Calculated properties

We ran hybrid DFT (HSE06) on Cu substituting for Ni in Nb3Ni [Pm-3n] (1 in 8) and found that its DOS within ~0.4 eV of EF is 0.842 states/eV per atom.
When neutral Li at an interstitial site (Li_i) in ordered Mg0.125Zn0.875S0.5Se0.5 [P3m1] (periodic cell with 48 atoms) is calculated with optPBE-vdW (remark: doubtful), the net spin magnetic moment per cell is 0.000 μ_B and the maximum atom-resolved spin moment is 0.000 μ_B.